Calculated properties

RPBE//r2SCAN+rVV10 predicts that the etch step (*NH)SiF3 + HF(g) + H2O(g) → *NH2 + H2O(g) + SiF4(g) (HF breaking the last Si-N back bond, with H2O as the proton's relay) on α-cristobalite SiO₂(101) slab terminated by 4.9 single Si–OH groups per nm² of surface (computational cell spanning 1.63 nm² in the surface plane) (remark: not checked against measurements; the reference surface relaxed to a lower form) has a pre-reaction coadsorption energy of the two molecules (negative values indicate binding) of -0.68 eV, a net energy change from isolated reactants to isolated products of -0.77 eV and a relative energy of the adsorbed product state (separated reactants = 0) of -0.69 eV.
HSE06 on r2SCAN geometries predicts that hydrogen interstitial at an a-type edge dislocation threading along [0001] in hexagonal aluminum nitride in P6₃mc (Burgers vector 1/3⟨11-20⟩, line along [0001], glide plane (1-100), core structure: 4 ring, one defect per 10.0 Å of line) (remark: not checked against measurements) has a stable q (core site, EF − EV = Eg/2) of 1 e, a most stable charge state in the bulk with the Fermi level at mid-gap of 1 e, a charge transition level ε(+1/-1) at the dislocation core, relative to the bulk VBM of 2.95 eV and a charge transition level ε(+1/-1) in the bulk, relative to the VBM of 3.23 eV.
HSE06 predicts that an O atom (bonded to 4 Al at 1.84 to 2.20 Å; 4.3 Å from the defect's centre; 3.1 Å into the amorphous Al2O3 from the interface at the Si face (0001) of 4H-SiC) at an O vacancy (charge +2; 5.3 Å into the amorphous Al2O3 from the interface at the C face (000-1) of 4H-SiC) in a stack of Al₂O₃/4H-SiC(0001) stack (remark: one small model of the interface; includes a wider rearrangement of the stack) has a q_IAO(O) in the ground state of -0.86 e.
HISS gives a substitutional Hg impurity at the Ti site (Hg_Ti) in antiferrodistortive strontium titanate (overall spin moment 0 μB when the defect charge is +2, 1 μB when it is +1) (remark: one charge is never the lowest (negative U); depends on the cell's size; may include a distortion of the host itself; such values missed their lab check) an emission linewidth at 0 K for electron capture by the +2 charge state of 0.70 eV.
ωB97M-V//ωB97X-D3(BJ) gives the reactant-side complex (gas-phase oxidative addition, Mo(C₆H₆)(CO)₂ + HI → MoH(C₆H₆)I(CO)₂) (spin multiplicity 1) (remark: not checked against measurements) an enthalpy at 298 K with respect to the infinitely separated reactants of -79.3 kJ mol⁻¹.
PBEsol ΔSCF on HSE06 geometries predicts that an O atom (bonded to 1 H at 0.97 Å, 3 Zn at 2.07 to 2.27 Å and 1 In at 2.39 Å; bonded to the added H; 7.0 Å into the amorphous InGaZn4O7 from the interface) at N on O's site with added H (charge +5; spin moment 1 μB; 6.7 Å into the amorphous InGaZn4O7 from the interface) in a stack of amorphous Al2O3 on amorphous InGaZn4O7 (remark: atoms' shifts narrowly missed their lab check; one small model of the interface; includes a wider rearrangement of the stack; an unsure alignment; atoms move off their sites) has an O 1s ΔBE (initial-state part, ref. mean BE inside a-InGaZn₄O₇ without the defect) of 1.23 eV and a final-state contribution to the O 1s core-level shift relative to the mean line inside defect-free amorphous InGaZn₄O₇ of 0.63 eV.
transition-state theory on r2SCAN+rVV10 gives the reaction W-O + H2 → W-H + H-O of one molecule with one W-O bond in amorphous WO3 (at one 2.02 Å bond picked as typical, with the attacked W bonded to 5 O, and the leaving O to 2 W at an angle of 170° to the bond) (remark: not checked against measurements; a learned potential made the glass; its cells are open ones, with large voids; the search is unsure in glasses with a metal; reducing the cations instead may be far more favourable; rough, as the saddle's unstable mode wasn't resolved; the attacked bond doesn't fully break; no tunnelling or back reaction) an intrinsic rate constant at 400 °C with the molecule in place at the bond (log10 of the value in s⁻¹) of -5.2, a lg r at 400 °C (reaction frequency r per bond in s⁻¹, gas uptake equilibrated at 1 bar) of -7.6, an intrinsic rate constant at 900 °C with the molecule in place at the bond (log10 of the value in s⁻¹) of 0.8 and a lg r at 900 °C (reaction frequency r per bond in s⁻¹, gas uptake equilibrated at 1 bar) of -1.6.
r2SCAN+rVV10//rev-vdW-DF2 predicts that SiH₂Cl/CH₃-covered tetragonal WSi₂(112) (Si-terminated, 4.8 CH₃/nm²) (1.24 nm² of surface per periodic cell) (remark: the same calculation in rev-vdW-DF2 missed its lab check on clean surfaces; the surface itself rearranges; the layer rearranges into a higher form than its reference, and a lower one may exist) has a formation energy relative to SiH₄(g), HCl(g) and H₂(g) of -0.94 eV and an adsorption energy relative to that on the clean surface (positive = destabilized) of 0.87 eV.
HSE06 ΔSCF predicts that an O atom (bonded to 1 Si at 1.59 Å and 1 Hf at 1.99 Å with an angle of 141°; 4.6 Å from the defect's centre; 1.3 Å into the amorphous SiO2 from the interface) at an O vacancy (charge -1; spin moment 1 μB; 0.6 Å into the amorphous SiO2 from the interface) in a stack of HfO₂ (monoclinic, (001) orientation) on SiO₂ (amorphous) (remark: atoms' shifts narrowly missed their lab check; one small model of the interface; the mean of any spin-split line) has an O 1s core-level shift relative to the same atom in the defect-free structure of -0.36 eV.
r2SCAN molecular dynamics gives the recoil ejection of Hf from the surface of bromine-modified reconstructed m-HfO₂(001), with O replaced by 2 Br (0.9 per 100 Å²) (kick along the outward normal to the Hf atom, which has 5 Hf-O and 1 Hf-Br bonds to the surface and lies 1.92 Å below the highest atom, 1.06 nm² cell at 0 K, one trajectory after a recoil of 14.96 eV, the departing fragment being the kicked atoms with any ligands that hung on them, less any that have broken away) (remark: may be off, as the trajectory didn't conserve energy well) a fragment magnetic moment from atomic-sphere integration, t = 14.42 fs of 0.00 Bohr magnetons, a fragment magnetic moment from atomic-sphere integration, t = 26.81 fs of 0.00 Bohr magnetons, a fragment magnetic moment from atomic-sphere integration, t = 43.08 fs of 0.00 Bohr magnetons, a fragment magnetic moment from atomic-sphere integration, t = 60.53 fs of 0.00 Bohr magnetons, a fragment magnetic moment from atomic-sphere integration, t = 78.53 fs of 0.00 Bohr magnetons and a fragment magnetic moment from atomic-sphere integration, t = 101.16 fs of 0.00 Bohr magnetons.
r2SCAN gives an O atom (bonded to 4 Zn; 3.98 Å from the defect) at an O vacancy holding two H (charge +2; as one H on metal and a hydroxyl; the missing O was bonded to 2 In and 2 Zn; nearest metals Zn at 1.8 Å, In at 2.4 Å, In at 2.4 Å, Zn at 2.8 Å and Zn at 3.6 Å) in amorphous In-Zn oxide (In:Zn = 1:5) (remark: not checked against measurements; a learned potential made the glass; without the cell's charged background, about 0.2 eV higher per unit of positive charge; with the core hole its sign may differ) an initial-state oxygen 1s core-electron binding energy minus its mean value in the film without defects of 0.12 eV and an initial-state contribution to the O 1s binding energy shift, referenced to the same atom with no defect present of 0.06 eV.
PBE0-D3(BJ)//ωB97X-D3(BJ) gives the product complex of the gas-phase ligand exchange GaF3 + SiH(CH3)3 → GaHF2 + SiF(CH3)3 (singlet) (remark: not checked against measurements) an enthalpy at 298 K with respect to the infinitely separated reactants of -163.6 kJ mol⁻¹.
DD-PBE0 on HSE06 geometries predicts that a N–F defect pair (N_O–Fᵢ) in monoclinic zirconia in P2₁/c (charge -1, spin 1/2, on the O site with 3 Zr at a mean 2.09 Å, about C1 symmetry, nucleus: Zr with 6 O at 2.08 to 2.32 Å, 1 N at 2.12 Å and 1 F at 2.28 Å, 2.12 Å from the atom with the most spin) (remark: this charge is never the stable one; the isotropic part lacks core polarization) has an axial hyperfine parameter b of ⁹¹Zr (defined by A∥ = a + 2b) of -2.86 MHz.
r2SCAN+rVV10 gives polar orthorhombic Hf₀.₅Zr₀.₅O₂ (space group 29) with cation-site Al at 12.5% and compensating O vacancies on 3.12% of the O sublattice (polar-phase (111) in-plane lattice, ε∥ = 0%, this phase in its lowest-energy epitaxial orientation, single quasirandom Hf₁₄Zr₁₄Al₄O₆₂ supercell) (remark: not checked against measurements; the best-oriented polar phase is strongly distorted) a computed VBM–CBM gap (counting any defect levels) of 3.83 eV.
DD-r2SCAN predicts that Pt on Si's site next to Te on Si's site in diamond cubic Si in Fd-3m (net spin 0 μB at charge +2 and 1 μB at charge +1) (remark: such values missed their lab check) has a reorganization energy in charge state +2, from the optimized geometry of charge state +1 of 0.13 eV, a Huang–Rhys factor in charge state +2, starting from the geometry of charge state +1 of 7.5, an effective phonon energy at charge +2, +2/+1 configuration coordinate of 17 meV, a reorganization energy in charge state +1, from the optimized geometry of charge state +2 of 0.13 eV, a Huang–Rhys factor in charge state +1, starting from the geometry of charge state +2 of 7.5 and an effective phonon energy at charge +1, +2/+1 configuration coordinate of 17 meV.
r2SCAN+rVV10 gives a bilayer of PtSSe (Se-Pt-S from the bottom) on PtSe2 in AbC AcB stacking (sites lettered from the bottom, anions in capitals, strained to a common lattice) (remark: not checked against measurements) a distance from the top atomic plane of the lower layer to the bottom atomic plane of the upper layer of 3.040 Å, a ΔV (top vacuum − bottom vacuum) of -629.7 mV, an in-plane rigid-layer mode frequency of 16.4 cm^-1, an out-of-plane rigid-layer mode frequency of 25.2 cm^-1 and an interlayer charge transfer (electrons moved from the lower to the upper layer) of -3.26 ×10¹² cm⁻².
CCSD(T)//ωB97X-D3(BJ) predicts that the gas-phase dissociative ionization e⁻ + InCl2(NMe3) → InCl(NMe3)⁺ + Cl + 2 e⁻ (remark: not checked against measurements) has a thermochemical threshold at 0 K of 10.18 eV.
LAK on r2SCAN geometries gives an O atom (bonded to 1 Ga and 2 Zn; 2.88 Å from the defect) at an O vacancy holding one H (charge +1; as H on metal; the missing O was bonded to 3 Ga; nearest metals Ga at 1.6 Å, Ga at 2.2 Å, Ga at 2.7 Å, Zn at 3.2 Å and Ga at 3.5 Å) in non-crystalline Ga-Zn oxide of metal composition Ga:Zn = 2:1 (remark: such values missed their lab check; a learned potential made the glass) a ¹⁷O quadrupole coupling constant (C_Q) of 4.48 MHz.
r2SCAN-D4//ωB97X-D3(BJ) gives the gas-phase abstraction W((CH3)3CN)2(N(CH3)2)2 + CH3 → W((CH3)3CN)2(CH3NCH2)(N(CH3)2) + CH4 (remark: the same calculation in ωB97M-V missed its lab check on transition metals' reaction enthalpies) an enthalpy change from reactants to products at 298 K of -64.8 kJ mol⁻¹.
rev-vdW-DF2 gives an adlayer of atomic P on Al/Cu-terminated η2-CuAl(001) (axes b < c < a) (1.23 nm² of surface per periodic cell) a work function at an adsorbate density of 0.8 nm⁻² of 4.29 eV, a Bader net charge per adsorbed species (mean) at 0.8/nm² of -1.47 e, a work function at an adsorbate density of 2.4 nm⁻² of 4.57 eV, a Bader net charge per adsorbed species (mean) at 2.4/nm² of -1.45 e, a work function at an adsorbate density of 4.1 nm⁻² of 4.93 eV and a Bader net charge per adsorbed species (mean) at 4.1/nm² of -1.41 e.
HISS gives self-trapped holes (a peroxide at charge +2) in amorphous Ga-Zn oxide (Ga:Zn = 1:1) (on atoms within a few Å of an O site at the top of the valence band, originally bonded to Ga at 1.99 Å, Zn at 2.00 Å, Zn at 2.04 Å, Ga at 2.05 Å, Fermi level at the conduction band minimum, against the perfect film) (remark: a learned potential made the glass; not checked against measurements, and a related check on crystals missed; one site in one model) a formation energy in charge state +2 of 5.14 eV.
rev-vdW-DF2 gives CN* → C* + N* on Rh(100) (remark: this method missed its lab check) an activation barrier relative to the adsorbed reactant of 1.65 eV.
DD-PBE0 on HSE06 geometries gives B on N's site next to interstitial H in h-BN in P63/mmc (at the measured lattice, charge 0, spin 1/2, about Cs symmetry, nucleus: N with 3 B at 1.45 Å, 3.26 Å from the atom with the most spin, mean of 2 alike) a ¹⁴N isotropic hyperfine coupling constant of 2.21 MHz, a dipolar hyperfine coupling T of ¹⁴N (A∥ = A_iso + 2T) of 0.83 MHz, an e²Qq/h (¹⁴N) of -0.11 MHz and a spin density integrated over the atom's Voronoi cell of 0.015 electrons.
DD-PBE0 on HSE06 geometries gives an As–Fe defect pair (As_N–Fe_Ga) in hexagonal gallium nitride (charge +2, spin 5/2, about Cs symmetry, nucleus: Ga with 4 N at 1.91 to 1.98 Å, 2.78 Å from the atom with the most spin) (remark: a state with opposed spins is lower; not HSE06's ground state) a spin density integrated over the atom's Voronoi cell of 0.003 electrons.
r2SCAN predicts that a C–Ti defect pair (C_Si–Ti_Si) in 4H-silicon carbide (4H polytype, charge 0, on the Si site with 4 C at 1.88 to 1.89 Å, atom: C with 3 Si at 1.86 Å and 1 Ti at 2.02 Å, 2.0 Å from the defect) has a net Bader charge on C in the ground state of -2.53 e and a defect-induced change in the Bader charge on carbon of 0.20 e.
a mean-field microkinetic model on r2SCAN+rVV10//rev-vdW-DF2 (worse than guessing on published processes) gives thermal ALD of Al3Sc on Al/Sc-terminated Al3Sc(111) from Sc(Me-amd)Cp2, then Al(CH3)2Cl, then H2 (doses: 10 Pa for 2 s then 100 Pa for 10 s then 100 Pa for 10 s, with 5 s purges, Me-amd: N,N'-dimethylacetamidinate) (remark: this model missed its lab check; the model has no sink for the precursor's carbon, so any that stays limits growth; saturation is unsure, as dense layers rebuild the surface; the cycles deposit an excess of the co-reactant's metal, with solid AlN favoured; the co-reactant alone keeps depositing its own metal; not yet steady) a net number of Al atoms deposited per unit area per cycle at 400 °C of 230 atoms/nm² and a net number of Sc atoms deposited per unit area per cycle at 400 °C of 0.025 atoms/nm².
HSE06 on r2SCAN geometries predicts that an O atom (bonded to 3 Ga; 2.89 Å from the defect) at an O vacancy holding one H (charge -1; as H on metal; the missing O was bonded to 2 Ga and 1 Zn; nearest metals Ga at 1.6 Å, Ga at 1.6 Å, Zn at 2.3 Å, Ga at 2.9 Å and Ga at 3.1 Å) in non-crystalline Ga-Zn oxide of metal composition Ga:Zn = 5:1 (remark: such values missed their lab check; a learned potential made the glass; metals trap two of the electrons) has a ¹⁷O quadrupole coupling constant (C_Q) of 6.45 MHz.
r2SCAN ΔSCF on HSE06 geometries gives an O atom (bonded to 2 Si at 1.64 to 1.65 Å with an angle of 113°; 3.2 Å from the defect's centre; 5.2 Å into the amorphous SiO2 from the interface) at an O vacancy with added H (charge +1; 5.7 Å into the amorphous SiO2 from the interface) in a stack of model 2 of the amorphous SiO₂/amorphous InGaZnO₄ heterostructure (remark: atoms' shifts narrowly missed their lab check; one small model of the interface; includes this model's interface dipole) an O 1s BE shift (reference: mean peak position inside the amorphous InGaZnO₄, defect absent) of 2.56 eV.
HSE06 on r2SCAN+rVV10 geometries gives GaN (wurtzite), Mg content 16.7% and Sn content 16.7% of cation sites (zero stress, one Ga₃₂Mg₈Sn₈N₄₈ SQS supercell, coherent switching path through the planar layered-hexagonal structure) (remark: not checked against measurements) a switching barrier Eb of 352.5 meV per formula unit.
harmonic transition-state theory on rev-vdW-DF2 gives the reaction CH3CO* → CH3C* + O* on Al-terminated NiAl(100) (remark: this method missed its lab check on barriers) a lg(k_fwd/s⁻¹) at 200 °C of 9.6, a lg(k_fwd/s⁻¹) at 300 °C of 10.2, a lg(k_fwd/s⁻¹) at 400 °C of 10.7 and a log10 kb (s⁻¹ per site, unit coverages) at 300 °C of 2.5.
HSE06 on r2SCAN geometries predicts that an In atom (bonded to 6 O at 2.06 to 2.47 Å) in amorphous In-Ga-Zn-O (In:Ga:Zn = 2:1:3) (defect-free, melt-quenched sample 6) (remark: such values missed their lab check, which had only other elements; a learned potential made the glass; the sign means little, as η is near 1) has a ¹¹⁵In NQCC (C_Q) of 378 MHz.
LAK with a full core hole on r2SCAN geometries predicts that an O atom (neighbours Ga at 1.87 Å (which has 4 O), Ga at 1.93 Å (4 O), In at 2.13 Å (6 O); 1.46 Å from the defect) at an O vacancy (charge +2; the missing O was bonded to 1 In and 2 Ga; nearest metals Ga at 1.7 Å, In at 2.4 Å, Ga at 2.9 Å, Ga at 3.0 Å and In at 3.4 Å) in amorphous In-Ga-Zn-O (In:Ga:Zn = 3:2:1) (convolved with a 1 eV broadening function, energies calibrated on the observed peak of ZnO) (remark: not checked against measurements; a learned potential made the glass; includes a lasting rearrangement of the glass) has an O K-edge XAS peak cross-section (1st of 2 peaks) of 1.37 Mb and a σ_abs at O K-edge peak 2 of 2 of 0.83 Mb.